monoclinic hafnia, Os_Hf defect, charge +1, spin 3/2, about C1 symmetry, nucleus: Os with 6 O at 1.89 to 2.05 Å, part of the defect and with the most spin
functional: r2SCAN on HSE06 geometries
net spin on the atom (in its Voronoi cell): 2.036 electrons